First-principles data

Compound, Symmetry, Case, Method, Remark, "Equilibrium activation energy for diffusion by the vacancy mechanism, relative to its most stable site [eV]"
Ru, P63/mmc, dissolved Al, RPBE on r2SCAN geometries, the same calculation in r2SCAN missed its lab check on differences between solutes, 4.37
Re (rhenium), #194, solute Mo atoms, optB86b-vdW on r2SCAN geometries, the same calculation in r2SCAN missed its lab check on differences between solutes, 4.90